Task: estimate the HSE06 result for a sheet of vanadium(IV) telluride (both in-plane lattice constants changed by +2%) (remark: doubtful: this k-mesh is coarse for a metal).
Answer: work function 5.1 eV

Q: What does HSE06 give for a sheet of SnSTe (on the lattice of MoSTe) (remark: doubtful: this k-mesh is coarse for a metal)?
A: The work function is 5.7 eV.

Task: estimate the PBEsol result for a sheet of NbSnSe4.
Answer: work function 5.4 eV

Q: What does PBEsol give for a sheet of NiCoO4 (+1% uniaxial strain along the shortest lattice vector)?
A: The work function is 7.6 eV.

Q: What does PBE give for a sheet of Ga2PBr (remark: doubtful)?
A: The work function is 5.5 eV.

Task: estimate the PBE result for a sheet of Ga2SeTe2.
Answer: work function 5.0 eV

Q: What does LDA give for a sheet of VTeSe (lattice parameters set to NbTeSe values) (remark: doubtful)?
A: The work function is 5.2 eV.

Q: What does r2SCAN+SOC give for a sheet of tantalum disulphide?
A: The work function is 5.1 eV.

Q: What does r2SCAN give for a sheet of Ta3SnS8?
A: The work function is 5.2 eV.

Q: What does PBE give for a sheet of TiSSe (remark: doubtful)?
A: The work function is 5.5 eV.

Q: What does PBE give for a sheet of ReSeTe (remark: doubtful)?
A: The work function is 3.4 eV.

Q: What does LDA give for a sheet of TaTeSe (on the lattice of MoTeSe)?
A: The work function is 5.1 eV.

Q: What does LDA give for a sheet of ordered W0.25Mo0.75O3 (uniaxially strained in-plane by +2%, normal to a shortest lattice vector) (remark: doubtful)?
A: The work function is 8.3 eV.

Q: What does PBE give for a sheet of niobium(IV) sulfide (lattice parameters set to NbSe2 values)?
A: The work function is 6.2 eV.

Q: What does PBE give for a sheet of MoVS4?
A: The work function is 6.0 eV.

Task: estimate the PBEsol result for a sheet of ReMoS3Se (+0.75% uniaxial strain along the shortest lattice vector) (remark: doubtful).
Answer: work function 4.6 eV

Task: estimate the PBEsol result for a sheet of PtHfS2Te2.
Answer: work function 4.6 eV

Q: What does LDA give for a sheet of GeBi2S4 (on the lattice of GeBi2Se4) (remark: doubtful)?
A: The work function is 6.3 eV.

Task: estimate the r2SCAN result for a sheet of Nb2CO2 (both in-plane lattice constants changed by -1%).
Answer: work function 5.8 eV

Q: What does r2SCAN give for a sheet of vanadium(IV) selenide (both in-plane lattice constants changed by +2.4%) (remark: not the ground state)?
A: The work function is 5.6 eV.

Q: What does PBE give for a sheet of MoTiPdSe6 (remark: doubtful)?
A: The work function is 5.3 eV.

Task: estimate the PBE result for a sheet of GeIn2Te4.
Answer: work function 5.2 eV

Task: estimate the HSE06 result for a sheet of Nb4Te3SSe4.
Answer: work function 5.1 eV

Q: What does r2SCAN give for a sheet of TaSn3Se8 (+3% biaxial strain in its plane)?
A: The work function is 5.8 eV.

Q: What does PBE give for a sheet of FeRuCS?
A: The work function is 5.0 eV.

Task: estimate the r2SCAN result for a sheet of niobium(IV) selenide (+2% uniaxial strain along the shortest lattice vector).
Answer: work function 5.0 eV

Q: What does PBEsol give for a sheet of V2Te2P?
A: The work function is 4.5 eV.

Q: What does PBEsol give for a sheet of VWS2Te2 (remark: doubtful)?
A: The work function is 4.7 eV.

Q: What does rev-vdW-DF2 give for a sheet of Sn2TiSSe5 (remark: doubtful)?
A: The work function is 6.0 eV.

Q: What does PBE+U give for a sheet of NaF2 (remark: doubtful)?
A: The work function is 6.3 eV.

Q: What does RPBE give for a sheet of rhenium ditelluride?
A: The work function is 3.8 eV.

Task: estimate the RPBE result for a sheet of WTaSe4 (lattice parameters set to TaWS4 values).
Answer: work function 5.2 eV